First-principles data

With vdW-DF-C09, we obtain for a Sb-for-Mo substitution (3-fold site) in MoReS₃Te [Pm, No. 6] (substitution level 1/4) a DOS within ~0.4 eV of E_F of 0.351 states/eV per atom.
Calculations on Fe₄Pt₅ [I4/mmm, No. 139] with DFT (PBEsol) yield a DOS within ~0.4 eV of E_F of 0.994 states/eV per atom, a spin polarization P close to the Fermi level of -41.53 % and a largest local magnetic moment (spin contribution) of 2.894 μB.
Calculations on the (100) surface of SrCoSi [P4/nmm] (7.7 Å film) with hybrid DFT (HSE06) yield a DOS within ~0.2 eV of E_F of 0.678 states/eV per atom.
Calculations on the (11-20) surface of YInSe2 [R3m] (4.0 Å film) with hybrid DFT (HSE06) yield a ⟨d_NN⟩ of 2.796 angstrom, a film thickness t from the outermost nuclear positions of 2.781 angstrom and a shortest nearest-neighbor distance of 2.706 angstrom.
With DFT (r2SCAN), we obtain for BeZn₈Te₉ [Cm, No. 8] (pair arrangement: intermediate) an energy of the pair relative to the two isolated defects of -0.046 eV.
Calculations on the (110) face of ordered TaW₀.₂Mo₀.₈ [P4/mmm, No. 123] (t_film = 6.8 Å) with r2SCAN+D3(BJ) yield a surface energy σ of 3.5 J/m².
With N12, we obtain for a neutral Cd-on-Zn antisite in MgCd2ZnO4 [P2/m] (32-atom cell) a calculated largest eigenvalue gap in the neighborhood of the Fermi level of 0.593 eV and a calculated ε(lowest unoccupied) − ε(highest occupied) of 0.593 eV.
Calculations on IrCo₂ [C2/m, No. 12] with DFT (PBEsol) yield a DOS within ~0.2 eV of E_F of 1.333 states/eV per atom, a spin polarization P close to the Fermi level of 7.80 % and a largest local magnetic moment (spin contribution) of 1.535 μB.
With mBEEF, we obtain for Mn₂TiCrTe₆ [R3, No. 146] a DOS within ~0.4 eV of E_F of 0.475 states/eV per atom, a spin polarization P close to the Fermi level of 13.45 % and a largest local magnetic moment (spin contribution) of 3.963 μB.
Calculations on the (001) surface of ZrIr [Cmcm] (6.5 Å film) with r2SCAN+SOC yield a DOS within ~0.2 eV of E_F of 0.638 states/eV per atom.
With DFT (r2SCAN), we obtain for the (110) surface of Sc2IrPt [P4/mmm] (9.1 Å film) a surface energy σ of 1.6 J/m².
Calculations on a neutral Cr vacancy defect in Mo₂CrIr₅ [Amm2, No. 38] (supercell size: 32 atoms, reference: pure elements) with hybrid DFT (HSE06) (remark: doubtful: it includes the strain energy of another functional's geometry) yield a defect formation energy of 1.6 eV.